First-principles data

[HSE06 hybrid DFT] monoclinic hafnium oxide, vacant O site paired with a vacant Hf site, charge -3, spin 1/2, on the O site with 3 Hf at a mean 2.08 Å, about C1 symmetry, nucleus: Hf with 7 O at 2.05 to 2.25 Å, 3.37 Å from the atom with the most spin (remark: hardly checked against measurements for such a metal; the orbital term is left out, and may be large; the isotropic part lacks core polarization): hafnium-177 hyperfine interaction tensor eigenvalue closest to zero = 22.2 MHz, ¹⁷⁷Hf HFC principal value A_ii (second largest in magnitude) = 23.3 MHz, principal component of A(¹⁷⁷Hf) with the largest absolute value = 24.3 MHz